Simulation summary

We ran G0W0 from r²SCAN on AgGa5Se8 in P-42m, No. 111 and found that its quasi-particle gap from single-shot GW is 1.74 eV.